Simulation summary

PBEsol gives CuCoNi₂ [R-3m, rhombohedral] a computed band gap of 0.00 eV.

HSE06@PBE predicts that a 2D form of GeSe has a computed band gap of 1.54 eV.

vdW-DF-cx gives Ba2FeTaO6 [P4/mmm] (-3% biaxial strain in the (001) plane) (remark: not the ground state) a computed band gap of 0.00 eV.

rSCAN gives BaAu₅ [P6/mmm, hexagonal] (under uniaxial strain of +4.5% in the [1-100] direction, other dimensions fixed) a computed band gap of 0.00 eV. Experimentally, unstrained BaAu5 (P6/mmm) has a band gap of 0 eV (a metal, no gap).